{"compound": "isolated slab with 3 metal-atom layers built from bulk ferroelectric Pca21 HfO2 in the (001) orientation", "system": "polar axis c, 1×2 cell, with 1 × (O²⁻ added on the positive face and O²⁻ taken off on the negative face) per 52 Å² cell", "method": "PBEsol on r2SCAN+rVV10 geometries", "remark": "not checked against measurements; the bare film is only metastable; it may have no barrier to the lower form; only metastable", "energy change ΔE on adding charges to the faces of the bare film, per pair (negative if exothermic) [eV]": -2.163}
{"compound": "InAlP2:Mg (P-4m2, [Mg] = 3.4×10²⁰ cm⁻³, 3.12% of In sites)", "system": "ordered alloy, periodic array of neutral dopants, at the undoped r2SCAN lattice, no spin-orbit coupling", "method": "r²SCAN", "remark": "not checked against measurements", "folding-corrected band slope dE/dk at the Fermi surface relative to the undoped band's": 0.96, "band-unfolding weight on the Fermi surface [%]": 91, "projection of the band onto Mg atoms at the Fermi surface [%]": 0.5, "fraction of the band on the replaced host atom prior to doping, at the Fermi surface [%]": 0.5}
{"compound": "decomposition of surface-bound H2O to surface-bound OH and H on Ir(111) with 2.9 coadsorbed PF3 per nm²", "system": "1.03 nm² cell", "method": "harmonic transition-state theory on RPBE//rev-vdW-DF2", "remark": "any barrier to entering the layer is left out", "log10 of the probability of reaction per impinging gas molecule at 300 °C, provided the layer does not block it": -10.3}
{"compound": "Al(N(CH3)2)2Cl on the Al termination of Ni2Al3(10-11)", "method": "rev-vdW-DF2", "minimum Al(ads)-Al(surf) bond distance [angstrom]": 2.54, "minimum adsorbate–surface N–Al distance [angstrom]": 2.03, "aluminum–nitrogen bond length in the adsorbate [angstrom]": 2.00, "r_max(C–N), adsorbate-internal bonds [angstrom]": 1.49, "aluminum–chlorine bond length in the adsorbate [angstrom]": 2.18}
{"compound": "theta-aluminium oxide", "system": "Al vacancy, on the Al site with 4 O neighbours at a mean 1.77 Å, net spin 1 μB at charge -2 and 0 μB at charge -3", "method": "HISS", "remark": "an unsure charge correction", "mass-weighted lattice relaxation ΔQ between the -2 and -3 charge states [amu^½ Å]": 1.57, "ΔR_max between charge states -2 and -3 [angstrom]": 0.16}
{"compound": "4H-SiC", "space_group": "P63mc", "system": "As on Si's site next to Cl on C's site, in its lowest form at each charge", "method": "DD-r2SCAN", "remark": "not checked against measurements", "lowest eigenvalue of the elastic dipole tensor in charge state 0 (positive for lattice expansion) [eV]": 20.9, "intermediate principal elastic dipole component, charge 0 (sign convention: positive = expansive) [eV]": 25.8, "largest principal value of the elastic dipole tensor in charge state 0 (positive for lattice expansion) [eV]": 26.9}
{"compound": "wurtzite GaN", "space_group": "P63mc", "system": "Bi on Ga's site, charge +2", "method": "r²SCAN", "on-site spring constant k_min of bismuth in the most compliant direction [eV/Å²]": 26.1, "Bi self-force constant in the principal direction of intermediate stiffness [eV/Å²]": 28.3, "largest eigenvalue of the on-site force-constant matrix of Bi [eV/Å²]": 28.3}
{"compound": "Te-doped AlAs (F-43m, 6.25% of As sites substituted, 1.4×10²¹ cm⁻³)", "system": "periodic array of neutral dopants, at the undoped r2SCAN lattice, no spin-orbit coupling", "method": "r²SCAN", "remark": "the same calculation in HSE06 missed its lab check", "height of the Fermi level above the valence band top [eV]": 2.283, "m*_opt (electrons) [m₀]": 0.437, "plasma energy E_p without background dielectric screening [eV]": 2.08}
{"compound": "the reaction NH2* + O* → NH* + OH* on Si/Ti-terminated C54-TiSi2(131) (axes a < b < c)", "method": "optB88-vdW//rev-vdW-DF2", "remark": "the same calculation in rev-vdW-DF2 missed its lab check; a much lower path may exist", "ΔE‡ from the separately adsorbed reactants [eV]": 1.47}
{"compound": "gas-phase ion-pair formation e⁻ + PH(NEtMe)2 → P(NEtMe)2⁺ + H⁻ + e⁻", "method": "PBE0-D3(BJ)//ωB97X-D3(BJ)", "remark": "not checked against measurements", "minimum energy thermochemically required for the reaction at 0 K [eV]": 7.91}
{"compound": "In interstitial in a-Zr2Al2O7", "system": "charge +2, Fermi level at mid-gap, mean over cells' lowest sites", "method": "DD-PBE0 on r2SCAN geometries", "remark": "not checked against measurements; a learned potential made the glass", "solution energy relative to a free In atom [eV]": -1.19}
{"compound": "gaseous GaCl2(OCH2CF3)", "system": "name: dichloro(2,2,2-trifluoroethoxo)gallium", "method": "binary-encounter-Bethe (BEB) theory on G0W0 levels//ωB97X-D3(BJ)", "remark": "this method missed its lab check", "total electron ionization (EI) cross-section maximum [Å²]": 17.4}
{"compound": "monoclinic zirconium oxide", "system": "complex formed by Ga substituting for Zr and Nb substituting for Zr, charge 0, atom: O with 1 Ga at 2.02 Å, 1 Nb at 2.05 Å and 1 Zr at 2.13 Å, 2.0 Å from the defect", "method": "r²SCAN", "ground-state Bader charge of O [e]": -1.25, "Bader charge difference Δq of O (defective minus pristine crystal) [e]": 0.05}
{"compound": "reaction AlH3(N(CH3)3)* → AlH2(N(CH3)3)* + H* on Al/Rh-terminated RhAl(110) precovered with 15.8 Rh per nm²", "system": "1.01 nm² cell", "method": "harmonic transition-state theory on optB88-vdW//rev-vdW-DF2", "remark": "the same calculation in rev-vdW-DF2 missed its lab check on clean surfaces' barriers; an adsorbed state may be short-lived; it may split as it lands; may be too fast, as any rise to the separated fragments isn't counted", "decadic logarithm of the forward rate coefficient in s⁻¹ at 200 °C": 12.7, "decadic logarithm of the forward rate coefficient in s⁻¹ at 300 °C": 12.8, "decadic logarithm of the forward rate coefficient in s⁻¹ at 400 °C": 12.8}
{"compound": "SiO2/Si(001) under 1.5% biaxial compressive strain", "system": "O atom (bonded to 2 Si at 1.55 to 1.70 Å with an angle of 173°; 3.2 Å from the defect's centre; 5.7 Å into the amorphous SiO2 from the interface) at interstitial H (charge -1; 5.1 Å into the amorphous SiO2 from the interface) in a stack", "method": "r2SCAN ΔSCF on HSE06 geometries", "remark": "atoms' shifts narrowly missed their lab check; one small model of the interface", "O 1s binding energy shift with respect to the same atom without the defect [eV]": -2.35}
{"compound": "polar orthorhombic (Pca21) Hf0.5Zr0.5O2 with uncompensated vacancies on 1.56% of the O sites", "system": "(001) film at +2% biaxial strain, one quasi-random Hf16Zr16O63 cell, uniform polarization reversal through the tetragonal structure", "method": "PBEsol", "remark": "not checked against measurements; the tetragonal structure is no minimum here, so the path may pass by others", "relative energy of the reversed state (initial state = 0, dopants not redistributed) [meV per formula unit]": -0.4, "P_s = ΔP/2 along the c axis [μC/cm2]": 48.4}
{"compound": "Al(N(CH3)2)* + H* → Al* + HN(CH3)2* at the Al-terminated NiAl(100) surface", "method": "r2SCAN+rVV10//rev-vdW-DF2", "remark": "the same calculation in rev-vdW-DF2 missed its lab check; the saddle is only one stage's, and another may be higher; DFT didn't follow the whole path", "ΔE‡ from the separately adsorbed reactants [eV]": 1.51}
{"compound": "attack of HF2⁻, accompanied by NH4⁺, that cleaves the Si–Ge bond of SiH(GeH3)(OH)-GeH3 (a molecular model of SiGe) in water", "system": "3 further explicit waters, etchant at 1 mol/L, its parts already together, associative path", "method": "r2SCAN-D4/SMD//B3LYP-D4", "remark": "this method missed its lab check", "G_rel of the product complex (25 °C, reference: infinitely separated reactants) [kJ/mol]": -77.1}
{"compound": "S-doped BP (F-43m, 6.7×10²⁰ cm⁻³, 1.56% of P sites substituted)", "system": "periodic array of neutral dopants, at the undoped r2SCAN lattice, no spin-orbit coupling", "method": "r²SCAN", "remark": "not checked against measurements", "energy shift of the top of the valence band on doping, with the cores of the host atoms lined up [eV]": -0.038, "retained spectral weight at the valence band maximum (VBM) [%]": 99, "S share of the VB edge [%]": 0.4, "CBM energy of the doped crystal relative to the pristine CBM, after alignment at the host cores [eV]": -0.057, "conduction-band-edge spectral weight after doping [%]": 98, "S share of the CB edge [%]": 2.6}
{"compound": "OH-terminated α-cristobalite SiO2(101) bearing 4.9 single Si–OH groups per square nanometer", "system": "Al atom (bonded to 2 C and Cl, and to O of the surface) of intact adsorbed [AlMe2Cl]2, coverage 0.61 per nm²", "method": "r2SCAN on r2SCAN+rVV10 geometries", "remark": "partly dissociated, with a bond stretched by over 18%", "Bader charge on Al in the ground state [e]": 2.33, "final-state Bader charge of Al, including the core-hole charge [e]": 2.43, "adsorbate's uptake of Bader electrons in response to core ionisation (overstates the charge transfer)": 0.12}
{"compound": "Ca-Au compound CaAu2", "space_group": "Imma", "method": "RPBE", "remark": "not checked against measurements", "product of bulk resistivity and electron mean free path for current along a, with constant mean free path [×10⁻¹⁶ Ω m²]": 13.1, "product of bulk resistivity and electron mean free path for current along b, with constant mean free path [×10⁻¹⁶ Ω m²]": 23.2, "c-axis ρ₀λ figure of merit in the constant-mean-free-path approximation [×10⁻¹⁶ Ω m²]": 15.0, "direction-averaged ρ₀λ product (constant mean free path approximation) [×10⁻¹⁶ Ω m²]": 16.1}
{"compound": "ordered Hf0.5Zr0.5O2", "space_group": "Pc", "system": "complex formed by Al substituting for Zr and Y substituting for Hf, polar orthorhombic phase, Hf and Zr in alternate (001) planes, charge 0, atom: O with 1 O at 1.51 Å, 1 Al at 2.08 Å, 1 Zr at 2.18 Å and 1 Y at 2.39 Å, 2.1 Å from the defect", "method": "HSE06 ΔSCF on r2SCAN geometries", "remark": "such values missed their lab check", "O 1s BE shift referenced to the same crystallographic site in the pristine host [eV]": 2.81, "O 1s core-level binding energy shift relative to the average over O sites in the perfect crystal [eV]": 2.57}
{"compound": "Ru(OH) on Al/Ru-terminated RuAl(110)", "method": "RPBE//rev-vdW-DF2", "remark": "the same calculation in rev-vdW-DF2 missed its lab check", "formation energy relative to Ru(s), H2O(g) and H2(g) [eV]": 0.78}
{"compound": "amorphous ZrF4 (a-ZrF4)", "system": "reaction ZrBr* + F* + HBr(g) → ZrBr2* + HF(g) at a top Zr atom (originally bonded to 6 F), 1.39 nm² cell", "method": "r2SCAN+rVV10", "remark": "not checked against measurements; one site of one small amorphous model", "reaction energy of the ligand uptake step [eV]": 0.67}
{"compound": "zinc blende gallium(III) arsenide", "space_group": "F-43m", "system": "Ag substituting for Ga, in its lowest form at each charge", "method": "DD-r2SCAN", "(-/2-) CTL above the VBM [eV]": 0.59, "shift per unit pressure of the (-1/-2) defect level measured from the valence band edge, E_T − E_V [meV/GPa]": 10, "pressure coefficient of the (-1/-2) transition level relative to the conduction band, as depth below the CBM [meV/GPa]": 104, "experiment": "GaAs (F-43m): defect level above the valence band = 0.238 eV (for Ag, acceptor, second of two levels)"}
{"compound": "attack of aqueous OH⁻, accompanied by N(CH3)4⁺, that breaks the Ge–Ge bond of the Ge cluster model GeH(GeH3)(OH)-GeH3", "system": "3 further explicit waters, etchant at 1 mol/L, its parts already together, associative path", "method": "ωB97M-V/SMD//B3LYP-D4", "remark": "this method missed its lab check; ωB97M-V's barriers for Ge and SiGe are far above those from measured etch rates", "ΔG‡ component at 25 °C from the electronic energy in vacuum [kJ/mol]": -74.1, "ΔΔG‡_solv (continuum model, 25 °C) [kJ/mol]": 96.5, "ZPE contribution to ΔG‡ at 25 °C [kJ/mol]": -7.2, "thermal enthalpy correction to ΔG‡ (excluding ZPE) at 25 °C [kJ/mol]": 1.7, "entropic barrier −TΔS‡ at 25 °C [kJ/mol]": 50.2}
{"compound": "amorphous In-Ga-Zn-O (In:Ga:Zn = 2:1:3)", "system": "O atom (of a hydroxyl; neighbours Ga at 2.04 Å (which has 5 O), Zn at 2.17 Å (6 O), In at 2.36 Å (5 O); H at 0.972 Å; 0.97 Å from the defect) at interstitial H (charge +1; as a hydroxyl; nearest metals Ga at 2.5 Å, In at 2.5 Å, Ga at 2.8 Å, Zn at 2.9 Å and In at 2.9 Å)", "method": "r2SCAN with a full core hole", "remark": "such values missed their lab check; a learned potential made the glass", "shift in the O K-edge absorption threshold with respect to the same atom without the defect [eV]": 1.77, "O K-edge XAS centroid shift vs. the same atom in the defect-free structure [eV]": 0.75}
{"compound": "surface reaction HCOOH(ads) → HCO(ads) + OH(ads) on PF3-covered Rh(111) (3.0 PF3 per nm²)", "system": "1.01 nm² cell", "method": "harmonic transition-state theory on rev-vdW-DF2", "remark": "this method missed its lab check on clean surfaces' barriers; the barrier may be too high, as the path starts above the reactants' lowest state", "decadic logarithm of the forward rate coefficient in s⁻¹ at 200 °C": 6.1, "decadic logarithm of the forward rate coefficient in s⁻¹ at 300 °C": 7.2, "decadic logarithm of the forward rate coefficient in s⁻¹ at 400 °C": 7.9, "log10(k_rev/s⁻¹) at 300 °C, per site at unit coverages": 7.2}
{"compound": "ZnSnO3 in non-crystalline form", "system": "reaction Sn-O + H2 → Sn-H + H-O of one molecule with one Sn-O bond, at one 1.96 Å bond picked for a low product, with the attacked Sn bonded to 5 O, and the leaving O to 1 Sn and 2 Zn at angles of 110° and 112° to the bond", "method": "r2SCAN+rVV10", "remark": "barely checked against measurements; a learned potential made the glass; other bonds change too; probably about 0.2 eV too low, to judge by coupled cluster on molecules; the search is unsure in glasses with a metal; reducing the cations instead may be far more favourable; the attacked bond doesn't fully break", "relative TS energy ΔE_TS (w.r.t. the gas-phase reactant and guest-free glass) [eV]": 1.53, "E_act with respect to the molecule's most favorable state next to the bond [eV]": 0.93}
{"compound": "amorphous Ga-Zn-O with Ga:Zn = 1:5", "system": "O atom (bonded to 2 Ga and 2 Zn; to 2 Ga and 1 Zn without the defect; 2.25 Å from the defect) at an O vacancy holding two H (charge 0; as two H on metals; the missing O was bonded to 1 Ga and 3 Zn; nearest metals Zn at 1.6 Å, Ga at 2.0 Å, Zn at 2.2 Å, Zn at 2.3 Å and Ga at 3.3 Å)", "method": "LAK on r2SCAN geometries", "remark": "such values missed their lab check; a learned potential made the glass", "¹⁷O NMR quadrupolar coupling parameter C_Q [MHz]": -4.45}
{"compound": "wurtzite AlN", "space_group": "P63mc", "system": "Be on Al's site next to interstitial H, in its lowest form at each charge", "method": "r²SCAN", "remark": "the pair may not be bound; not checked against measurements", "V_rel (q = -2, E_F = VBM) [Å³]": 0.6, "relaxation volume in charge state -2 with the Fermi level at the conduction band minimum [Å³]": -12.9, "dE_f/dε_∥ ((001) biaxial strain, tension positive, charge state -2, E_F = E_VBM) [meV/%]": -169, "minimum ∂E_form/∂ε over orientations, uniaxial tension along [100] with lateral relaxation, charge state -2, Fermi level at E_v [meV/%]": -63, "max. dE_f/dε over orientations (uniaxial stress ∥ [100], tensile ε > 0, q = -2, E_F = E_VBM) [meV/%]": -59}
{"compound": "beta-gallia", "space_group": "C2/m", "system": "complex formed by Al substituting for Ga and Li substituting for Ga, charge +1, spin 3/2, on the Ga site with 4 O at a mean 1.84 Å and the Ga site with 6 O at a mean 2.00 Å, about C1 symmetry, nucleus: O with 2 Ga at 1.89 to 2.01 Å and 1 Li at 1.93 Å, 3.05 Å from the atom with the most spin", "method": "HSE06", "remark": "the ground state is unsure", "¹⁷O HFC principal value A_ii (lowest in magnitude) [MHz]": 21.3, "¹⁷O principal hyperfine coupling constant (middle by magnitude) [MHz]": 21.6, "¹⁷O HFC principal value A_ii (greatest in magnitude) [MHz]": -104, "core spin-polarisation contribution to A_iso(¹⁷O) [MHz]": 35.7}